Calculated properties

With DFT (r2SCAN), we obtain for Cu substituting for Fe in Ta3W2Fe (P4/mmm) (1 in 4) a DOS near E_F (about ±0.4 eV) of 0.717 states/eV per atom, a spin polarisation in the vicinity of the Fermi level of 13.62 %, a total spin magnetic moment of the cell of 2.067 Bohr magnetons and a largest local magnetic moment (spin contribution) of 1.754 Bohr magnetons.
With DFT (LDA), we obtain for Ba₂AuCuAs₂ (barium gold copper arsenide) (P6̄m2, #187) a DOS near E_F (about ±0.4 eV) of 0.183 states/eV per atom.
With DFT-PBEsol, we obtain for Sr₂FeRuO₆ (strontium iron ruthenium oxide) (Fm3̄m, #225) a total magnetic moment per atom of 0.60 μ_B/atom.
With PET-OMat-S (machine-learned potential), we obtain for Ta₃C₂ (tantalum carbide) (R3̄c, #167) a single-crystal elastic constant C44 of 144.8 GPa, a Poisson's ratio (Voigt–Reuss–Hill average) of 0.297, a longitudinal sound speed in the polycrystalline material of 5.530 km/s, an aggregate shear-wave velocity V_S of 2.971 km/s and an elastic-constant Debye temperature T_D of 420.6 K.
With v2-sregTM, we obtain for the (001) facet of CaAg₄P₂ (calcium silver phosphide) (P4₂/mnm, #136) (10.2 Å thin film) an electron work function of 4.52 eV.
With BLYP, we obtain for the (100) facet of intermetallic Au₃Al₂ (Pnma, #62) (17.9 Å thin film) a DOS near E_F (about ±0.2 eV) of 0.320 states/eV per atom.
Calculations on Ge4Se3S (Cm) with r2SCAN+rVV10 yield a theoretical density of 4.524 g/cm^3, an avg. NN distance r_NN of 2.482 Å, an average nearest-neighbor distance around S (CN = 3) of 2.432 Å and an average nearest-neighbor distance around Se (CN = 3) of 2.543 Å.
With DD-PBE0, we obtain for Sb_P in IrPTe (P2₁/c, #14) (1-in-8 replacement) a computed widest gap in the density of states around E_F of 0.708 eV and a computed energy gap between occupied and unoccupied states of 0.708 eV.
Calculations on intermetallic ScAgZn₄ (P6₃mc, #186) with vdW-DF2 yield a DOS near E_F (about ±0.4 eV) of 0.558 states/eV per atom.
Calculations on the (010) surface of Sn5Se4 (P21/c) (11.4 Å film) with DFT-PBEsol yield an electron affinity (EA) of 4.23 eV.
Calculations on a neutral As interstitial in Ga8AsSb7 (Amm2) (32-atom cell) with hybrid DFT (HSE06) yield a computed widest gap in the density of states around E_F of 0.426 eV, a computed energy gap between occupied and unoccupied states of 0.426 eV, a total spin magnetic moment of the cell of 1 Bohr magnetons and a largest local magnetic moment (spin contribution) of 0.325 Bohr magnetons.
Calculations on a film, in (001) orientation, of intermetallic Ba₂Sr₂Zn (thickness ≈ 13 Å, indices referred to the ordered cell, Eu substituted for the outermost Sr) with hybrid DFT (HSE06) yield a computed band-gap energy of 0.00 eV.
With DFT (r2SCAN), we obtain for Y5In3 (C2/c) an a-axis length of 13.66 Å, a unit cell dimension b of 12.24 Å and a lattice constant c of 6.069 Å.
Calculations on HfNbTi₂C₄ (hafnium niobium titanium carbide) (P1̄, #2) with DFT (r2SCAN) yield a cell volume per atom of 11.0 Å³/atom.
Calculations on intermetallic MnFePtNi₉ (Amm2, #38) with DFT-PBEsol yield a total magnetic moment per atom of 0.96 μ_B/atom.
Calculations on Cr_Ni in a sheet of Sn₂NiF₆ (tin nickel fluoride) (1-in-4 replacement) with DFT-PBEsol yield a total spin magnetic moment of the cell of 8 Bohr magnetons and a largest local magnetic moment (spin contribution) of 2.493 Bohr magnetons.
Calculations on Mg_Pb in galena (PbS) (Fm3̄m, #225) (doped with 12.5% magnesium) with sX-LDA yield a computed widest gap in the density of states around E_F of 0.432 eV and a computed energy gap between occupied and unoccupied states of 0.432 eV. In experiments on undoped PbS (Fm-3m), the band gap is 0.41 eV (bulk).
Calculations on the (001) facet of Sc₃GeS₂ (Immm, #71) (5.6 Å thin film) with hybrid DFT (HSE06) yield an electron work function of 2.64 eV.
Calculations on the (101̄0) facet of Rb₂LiRhBr₆ (rubidium lithium rhodium bromide) (P3̄m1, #164) (12.6 Å thin film) with hybrid DFT (HSE06) yield a computed minimum direct band gap of 3.129 eV.
Calculations on BeZn2Te3 (Imm2) with DFT (LDA) (remark: doubtful: it includes the strain energy of another functional's geometry) yield a heat of formation of -0.36 eV/atom.
With hybrid DFT (HSE06), we obtain for Cu_Zn (6-fold site) in intermetallic SrZn₅ (P6/mmm, #191) (1-in-30 replacement) a DOS near E_F (about ±0.4 eV) of 0.351 states/eV per atom.
With DFT-PBEsol, we obtain for Ta₃NbN₄O₄ (C2, #5) a ⟨ε_∞⟩ of 7.957 and a zero-frequency electronic refractive index (directional average) of 2.821.
Calculations on LiVSe2 (R3m) with SCAN+rVV10 yield an average electron effective mass of 0.99 m₀.
With BLYP, we obtain for intermetallic V₆IrRh (Pm3̄, #200) a DOS near E_F (about ±0.4 eV) of 0.927 states/eV per atom.